trigonal GeSi₃O₈ (P312) by SevenNet-0+D3(BJ) (machine-learned potential) -> energy relative to the P3 order -0.708 meV/atom
trigonal SnGeSi₂O₈ (P321), ordered, space group P321, 100% unlike pairs by r²SCAN (remark: doubtful: it includes the strain energy of another functional's geometry) -> energy relative to the P3 order -0.023 meV/atom